Simulation summary

Within r²SCAN+rVV10, tetragonal ZrAl (P4/mmm) (remark: doubtful: it includes the strain energy of another functional's geometry) is found to have an alloy formation energy referenced to the Fm-3m phases of zirconium and aluminum of -514.6 meV/atom.